Calculated properties

A K interstitial in t-zirconia was studied in HSE06 (remark: a lower state may be missing; the carriers may be the host's own; a further charge may be stable; this method missed its lab check), where its max. stable charge state q equals 1 e and its lowest stable net charge equals 0.00 e.

Within r2SCAN with HSE06 band edges, a Na interstitial in tetragonal rutile tin dioxide (remark: a lower state may be missing) is found to have a max. stable charge state q of 1 e and a lowest stable net charge of 0.00 e.

Interstitial Cl in β-Ga2O3 (C2/m) was studied in DD-RSH-CAM (remark: a lower state may be missing; this method missed its lab check), where its max. stable charge state q equals 1 e and its lowest stable net charge equals -1 e.

Within HSE06, a Ba substitutional on In in c-indium oxide (8a site, CN = 6 (O), d_avg = 2.18 Å) (remark: a lower state may be missing; a further charge may be stable; not checked against measurements) is found to have a max. stable charge state q of 3 e and a lowest stable net charge of -1 e.

La on Pb's site in Pb2ZrTiO6 (R3m) (on the 3a site with 9 O neighbours at a mean 2.77 Å) was studied in r2SCAN with HSE06 band edges (remark: a further charge may be stable; this method missed its lab check), where its max. stable charge state q equals 1 e and its lowest stable net charge equals 0.00 e.

Within r2SCAN with HSE06 band edges, a Ge substitutional on Ga in gallium arsenide (remark: this method missed its lab check) is found to have a max. stable charge state q of 1 e and a lowest stable net charge of 0.00 e.

Within DD-RSH-CAM, As on Ga's site in zinc-blende GaP (F-43m) is found to have a max. stable charge state q of 2 e and a lowest stable net charge of -1 e.

Within DD-RSH-CAM, a Bi substitutional on Zr in triclinic ordered Hf₀.₅Zr₀.₅O₂ (P-1) (alloy with an ordered atomic arrangement) (remark: this method missed its lab check) is found to have a max. stable charge state q of 1 e and a lowest stable net charge of -1 e.

Ti on an outer site of S in free-standing monolayer TiS3 was studied in HSE06, where its upper limit of the stable charge-state range equals 1 e and its lower end of the range of stable charges equals 0.00 e.

Within DD-RSH-CAM, S on O's site in ferroelectric LiTaO3 (R3c) (remark: a further charge may be stable) is found to have a max. stable charge state q of 4 e and a lowest stable net charge of 0.00 e.

H on Se's site in monoclinic As2Se3 (P21/c) (on the 4e site with 2 As neighbours at a mean 2.41 Å) was studied in HSE06 (remark: this method missed its lab check), where its max. stable charge state q equals 1 e and its lowest stable net charge equals -1 e.

Within HSE06, C on O's site in tetragonal PbTiO3 (P4mm) (on the 2c site with 2 Ti neighbours at a mean 1.97 Å) (remark: a further charge may be stable) is found to have a max. stable charge state q of 4 e and a lowest stable net charge of -2 e.